Computed values

Formula & System & Theory & Remark & Result \\
\hline
(0001) plane of graphite & one impact of a neutral 14 eV Ar atom, incident at 45° from the normal, on a line that passes 1.42 Å from C at the top and 0.43 Å from C at the top, slab at 0 K & r2SCAN molecular dynamics & not checked against measurements; one trajectory, not a mean & number of the slab's bonds left broken 0.00 \\
initially clean buckled-dimer Si(100)-p(2×2) with 13.5 F atoms added per nm² & one impact of a neutral 25 eV Ar atom, incident along the normal, on a line that passes 0.72 Å from F 1.0 Å above the top and 1.81 Å from Si 0.2 Å below the top, slab at 0 K & r2SCAN molecular dynamics & not checked against measurements; one trajectory, not a mean & number of the slab's bonds left broken (between the atoms that remain, after relaxing) 4; number of new bonds in the slab (between the atoms that remain, after relaxing) 4 \\
bare W(100) surface & one impact of a neutral 15 eV He atom, incident along the normal, on a line that passes 0.55 Å from W at the top and 1.49 Å from W 1.5 Å below the top, slab at 0 K & r2SCAN molecular dynamics & not checked against measurements; one trajectory, not a mean & number of the slab's bonds left broken 0.00 \\
bare Pt(111) surface & one impact of a neutral 6.8 eV Xe atom, incident at 30° from the normal, on a line that passes 1.38 Å from Pt at the top and 1.86 Å from Pt at the top, slab at 0 K & r2SCAN molecular dynamics & not checked against measurements; one trajectory, not a mean & number of the slab's bonds left broken 0.00 \\
bare ($\bar{1}$11)-oriented monoclinic HfO$_2$ surface & one impact of a neutral 5 eV O atom, incident along the normal, aimed at a point 0.1 Å from the highest Hf atom, on a line that passes 1.69 Å from O at the top and 0.10 Å from Hf 0.9 Å below the top, slab at 0 K & r2SCAN molecular dynamics & not checked against measurements; one trajectory, not a mean & number of the slab's bonds left broken 0.00 \\
bare Cu(111) surface & one impact of a neutral 5 eV H atom, incident along the normal, aimed at a point 0.1 Å from the highest Cu atom, on a line that passes 0.10 Å from Cu at the top and 1.36 Å from Cu 2.1 Å below the top, slab at 0 K & r2SCAN molecular dynamics & not checked against measurements; one trajectory, not a mean; leaves out the loss to the electrons, which may be larger & number of the slab's bonds left broken 0.00 \\
bare Ru(0001) surface & one impact of a neutral 15 eV Ar atom, incident along the normal, aimed at a point 0.1 Å from the highest Ru atom, on a line that passes 0.10 Å from Ru at the top and 1.48 Å from Ru 2.0 Å below the top, slab at 0 K & r2SCAN molecular dynamics & not checked against measurements; one trajectory, not a mean & number of the slab's bonds left broken 0.00 \\
monolayer of MoS2 & one impact of a neutral 75 eV Ar atom, incident along the normal, aimed at a point 0.1 Å from the middle of the widest gap between the top atoms, on a line that passes 1.73 Å from S at the top and 1.87 Å from S at the top, slab at 0 K & r2SCAN molecular dynamics & not checked against measurements; one trajectory, not a mean & number of the slab's bonds left broken 0.00 \\